DFT results

Task: estimate the r²SCAN result for C₃Mo₃NTi in P3m1 (remark: doubtful: it includes the strain energy of another functional's geometry).
Answer: energy of mixing from TiMo3N4 and TiMo3C4 in the P-6m2 structure 17.69 meV/atom